At the r2SCAN level, a Zn atom (bonded to 4 O; 3.37 Å from the defect) at interstitial H (charge +1; as a hydroxyl; nearest metals Zn at 2.5 Å, Zn at 2.5 Å, In at 2.8 Å, Zn at 3.4 Å and In at 3.5 Å) in InGaZnO₄ in a low-density amorphous state at 5.53 g/cm³ (remark: not checked against measurements; a learned potential made the glass; without the cell's charged background, about 0.2 eV higher per unit of positive charge; with the core hole its sign may differ) shows an initial-state Zn 1s core-level binding energy shift relative to the Zn average in the defect-free film of 0.61 eV and an initial-state ΔBE(Zn 1s) vs. the same atom without the defect of 0.09 eV.
According to r2SCAN, a Zn atom (neighbours O at 1.90, 1.95, 2.06 and 2.08 Å; nearest metal Ga at 2.73 Å) in amorphous oxide with a metal composition of In:Ga:Zn = 1:2:1 (defect-free quenched configuration #4) (remark: not checked against measurements; a learned potential made the glass) has an initial-state Zn 1s core-level binding energy shift relative to the Zn average in the defect-free film of 0.16 eV.
At the r2SCAN level, a Zn atom (bonded to 3 O; 3.66 Å from the defect) at an O vacancy holding one H (charge +1; as H on metal; the missing O was bonded to 4 Zn; nearest metals Zn at 1.8 Å, Zn at 1.9 Å, Zn at 1.9 Å, Zn at 2.7 Å and Ga at 3.8 Å) in amorphous Ga-Zn oxide (Ga:Zn = 1:5) (remark: not checked against measurements; a learned potential made the glass; without the cell's charged background, about 0.2 eV higher per unit of positive charge; with the core hole its sign may differ) shows an initial-state Zn 1s core-level binding energy shift relative to the Zn average in the defect-free film of 0.66 eV and an initial-state ΔBE(Zn 1s) vs. the same atom without the defect of 0.01 eV.
At the r2SCAN level, a Zn atom (bonded to 4 O; 3.89 Å from the defect) at an O vacancy holding two H (charge +2; as one H on metal and a hydroxyl; the missing O was bonded to 2 In and 2 Zn; nearest metals Zn at 1.8 Å, Zn at 2.3 Å, In at 2.5 Å, In at 2.6 Å and Zn at 2.8 Å) in amorphous In-Zn mixed oxide with a molar In-to-Zn ratio of 1:3 (remark: not checked against measurements; a learned potential made the glass; without the cell's charged background, about 0.2 eV higher per unit of positive charge; with the core hole its sign may differ) shows an initial-state Zn 1s core-level binding energy shift relative to the Zn average in the defect-free film of 0.05 eV and an initial-state ΔBE(Zn 1s) vs. the same atom without the defect of 0.01 eV.